{"formula": "InGaZnO₄ (amorphous, quench rate = 3 K/ps)", "case": "Ga atom (bonded to 4 O; 3.61 Å from the defect) at interstitial H (charge -1; as H on metal; nearest metals In at 1.7 Å, Zn at 2.5 Å, Ga at 2.7 Å, Ga at 2.7 Å and Ga at 3.6 Å)", "xc": "HSE06 on r2SCAN geometries", "remark": "such values missed their lab check; a learned potential made the glass; usually not the lowest form at this charge; includes a lasting rearrangement of the glass", "⁷¹Ga quadrupole coupling constant (C_Q) [MHz]": 18.8}